First-principles data

When TiFe2Rh [F-43m] is calculated with r²SCAN, the NN Fe–Fe separation is 2.58 angstrom, the shortest Ti–Fe distance is 2.58 angstrom and the shortest Ti–Rh distance is 2.58 angstrom.
We ran r²SCAN on LaYRh4 [F-43m] and found that its NN Rh–Rh separation is 2.67 angstrom, its shortest La–Rh distance is 3.14 angstrom and its shortest Y–Rh distance is 3.14 angstrom.
We ran r²SCAN on ordered Ti2In0.5Ga0.5N [P-6m2] and found that its shortest Ti–N distance is 2.08 angstrom, its shortest Ti–Ga distance is 2.77 angstrom and its shortest Ti–In distance is 2.97 angstrom.
When U2SnS6 [C2/m] is calculated with r2SCAN+rVV10, the shortest U–S distance is 2.61 angstrom and the shortest Sn–S distance is 2.80 angstrom.
When LiIn3Cl4 [Pmn21] is calculated with r2SCAN+rVV10, the shortest Li–Cl distance is 2.33 angstrom and the shortest In–Cl distance is 2.76 angstrom.
When Fe10Al6B [P-31m] is calculated with r²SCAN, the shortest Fe–B distance is 2.08 angstrom, the NN Fe–Fe separation is 2.37 angstrom and the shortest Fe–Al distance is 2.46 angstrom.
We ran r2SCAN+rVV10 on Ca5SnBr12 [C2/m] and found that its shortest Ca–Br distance is 2.89 angstrom and its shortest Sn–Br distance is 2.98 angstrom.
When Mg2Am3Sb3O14 [R-3m] is calculated with r²SCAN, the shortest Sb–O distance is 1.94 angstrom, the shortest Mg–O distance is 1.99 angstrom and the shortest Am–O distance is 2.33 angstrom.